First-principles data

Compound & Symmetry & Functional & Remark & Top optical phonon [cm⁻¹] \\
\hline
orthorhombic Fe$_2$CoMn & Cmcm, orthorhombic & PET-OMat-S (machine-learned potential) & without LO-TO splitting & 304 \\